Simulation summary

| Compound | Space group | Case | Functional | Remark | Result |
|---|---|---|---|---|---|
| silanol-terminated alpha-cristobalite SiO2 (101) surface, 4.9 OH nm⁻², all single silanols | - | etch step (*NH)3SiF + HF(g) + H2O(g) → (*NH)2SiF2 + *NH2 + H2O(g) (HF breaking the Si-N back bond, with H2O as the proton's relay; NH in place of three of the site's O neighbours), 1.63 nm² cell | RPBE//r²SCAN+rVV10 | r2SCAN+rVV10 missed its lab check on barriers; a lower path may exist | E(TS) − E(adsorbed state) 1.39 eV; TS energy relative to separated reactants 0.69 eV; reverse activation barrier relative to an intermediate 1.09 eV |
| 2×1-reconstructed Si(001), otherwise H-terminated | - | reaction SiH3CH3(g) → SiH3* + CH3* (dissociative adsorption) at the two atoms of one dimer (bare Si and bare Si), 2.36 nm² cell | HSE06-D3(BJ)//r²SCAN+rVV10 with a CCSD(T) cluster correction | r2SCAN+rVV10 missed its lab check on barriers | barrier height referenced to the adsorbed state 1.47 eV; transition state energy with respect to the isolated reactants 1.02 eV; reverse barrier height E_b,rev 3.39 eV; energetic span of the reaction path (largest rise from any state to a later one) 1.47 eV |
| a-InGaZnO4 obtained at a quenching rate of 270 K ps⁻¹ | - | Zn atom (neighbours O at 1.98, 2.07, 2.12 and 2.17 Å; H at 1.73 Å; nearest metal Zn at 2.78 Å; 1.73 Å from the defect) at interstitial H (charge -1; as H on metal; nearest metals Zn at 1.7 Å, In at 1.9 Å, Zn at 2.6 Å, Ga at 2.8 Å and Ga at 3.0 Å) | LAK ΔSCF on r²SCAN geometries | not checked against measurements; a learned potential made the glass; usually not the lowest form at this charge; without the cell's charged background, about 0.2 eV higher per unit of positive charge | Zn 2p binding energy relative to the average for zinc in the defect-free film 0.25 eV |
| clean Mo(110) surface | - | reaction [C4H9S]* + Mo(C6H6)2 → [C4H9S]Mo(C6H6)* + C6H6 at a full inhibitor layer of butanethiol (bound by BuSH → C4H9S* + ½ H2; 5.9 per nm²), less one molecule per cell,, 1.54 nm² cell, gas at 10 Pa | transition-state theory on rev-vdW-DF2//r²SCAN+rVV10 | not checked against measurements; from a constrained structure, not a true saddle; its electronic state is in doubt; with estimated vibrations | decadic logarithm of the rate coefficient in s⁻¹ for reaction out of the adsorbed state at 250 °C -39.4 |
| the reaction Ru(C6H6)(chd)* → Ru(C6H6)* + chd* on Ru(0001) precovered with 7.5 NH per nm² | - | 1.59 nm² cell, chd: 1,3-cyclohexadiene | harmonic transition-state theory on rev-vdW-DF2 | this method missed its lab check on clean surfaces' barriers; DFT didn't follow the whole path; may be too fast, as any rise to the separated fragments isn't counted | base-10 logarithm of the forward reaction rate constant in s⁻¹ at 200 °C -9.7; base-10 logarithm of the forward reaction rate constant in s⁻¹ at 300 °C -5.7; base-10 logarithm of the forward reaction rate constant in s⁻¹ at 400 °C -2.8; log10 of the probability of reaction per impinging gas molecule at 300 °C, provided the layer does not block it -16.4 |
| bare RuAl(110) | - | surface Ru atom (bonded to 6 Al and 4 Ru, and to N and Hf of the adsorbate; 0.2 Å above the adsorbate-free surface's top heavy atom) beside intact adsorbed HfCp(NMe2)3, coverage 1.00 per nm² | r²SCAN ΔSCF on r²SCAN+rVV10 geometries | its lab check passed, but had no case like this; partly dissociated, with a bond stretched by over 18%; its calibration, in a metal, may not carry over; at best metastable, as a reacted form is lower | E_B(Ru 3d5/2) (E_F = 0, calibrated to one experimental line) 278.97 eV |
| a free-standing (001) film of 6 cation layers cut from polar orthorhombic (Pca21) ZrO2 | - | polar axis c, with 1 × (O replaced by N on the positive face and O replaced by F on the negative face) per 27 Å² cell | r²SCAN+rVV10 | not checked against measurements | ⟨M–O⟩ bond length of 2-coordinated O at the positive polar (P⁺) termination 1.98 angstrom; average q_Bader of O bound to 2 cations (P+ face) -1.22 e; ⟨M–O⟩ bond length of 4-coordinated O at the positive polar (P⁺) termination 2.21 angstrom; average q_Bader of O bound to 4 cations (P+ face) -1.38 e |
| non-crystalline HfO2 with 6.7 surface OH groups per square nanometer | - | reaction O-[C3H9Si]* + HfCl4 → O-HfCl3* + [C3H9Si]Cl at a full inhibitor layer of (dimethylamino)trimethylsilane (bound by SiMe3(NMe2) + H* → SiC3H9* + C2H7N; 2.5 per nm²), less one molecule per cell,, 1.19 nm² cell, gas at 10 Pa | transition-state theory on optB88-vdW//r²SCAN+rVV10 | not checked against measurements; one patch of a glass that a learned potential made; with estimated vibrations | decadic logarithm of the rate coefficient in s⁻¹ for reaction out of the adsorbed state at 250 °C -9.0 |
| NH2/NH-terminated amorphous Si3N4 (4.3 NH2/nm², 4.3 NH/nm²) | - | reaction [C5H7O2]* + Ru(PhEt)(Et-chd) → [C5H7O2]Ru(PhEt)* + Et-chd (Ru(PhEt)(Et-chd) = (1-ethyl-1,4-cyclohexadiene)(ethylbenzene)ruthenium) at a full inhibitor layer of acetylacetone (enol) (bound by Hacac + NH2* → C5H7O2* + NH3; 3.4 per nm²), less one molecule per cell,, 1.16 nm² cell, gas at 10 Pa | transition-state theory on rev-vdW-DF2//r²SCAN+rVV10 | not checked against measurements; its edge-sharing tetrahedra may be unusually reactive; no saddle was found; one patch of a glass that a learned potential made; the products lie above the transition state; the slab has a lower form; with estimated vibrations | base-10 logarithm of the reactive sticking coefficient, 250 °C -20.6 |
| zinc-blende InP | F-43m, #216 | sodium incorporated on the indium sublattice, in its lowest form at each charge | DFT-HSE06 | - | lowest principal value of the defect elastic dipole, q = -1, Fermi energy at the valence-band maximum (expansion positive) 1.4 eV; middle principal elastic dipole moment at charge -1, Fermi level at VBM (sign convention: positive expands the crystal) 4.4 eV; maximum principal elastic dipole, charge -1, E_F − E_VBM = 0 (positive for expansion) 4.4 eV |
| N–Hg pair (neutral atoms, isolated) | - | lowest electronic state found, spin-unrestricted | scalar-relativistic MP2 | unlike r2SCAN's | number of spin-up minus spin-down electrons with the atoms 1.8 Å apart 1 |
| CF adsorbed on Ir(211) | - | - | rev-vdW-DF2 | - | Bader charge on the adsorbate (net) -0.38 e; ΔΦ upon adsorption (1 adsorbate per 1.09 nm²) 0.11 eV; highest harmonic vibrational frequency of the adsorbate 1114 cm^-1 |
| CuAu-I ordered InGaAs2 | P-4m2, #115 | vacancy–hydrogen defect pair (Va(As)–H(i)), In and Ga in alternate (001) planes (the real alloy is mostly random), charge 0, Cs symmetry, local vibrational mode: the highest of 3, mainly a stretch of Ga-H | DFT-r2SCAN | the structure may be metastable in r2SCAN | H→D isotope shift of the defect's harmonic vibrational frequency -542.2 cm^-1; harmonic isotopic frequency ratio ω_H/ω_D (D substituted for the H atom of the defect) 1.405 |
| gas-phase dissociative electron attachment e⁻ + GeMe2(OMe)2 → GeMe(OMe)2 + CH3⁻ | - | - | r²SCAN-D4//ωB97X-D3(BJ) | not checked against measurements | reaction threshold energy from thermochemistry at 0 K 3.26 eV |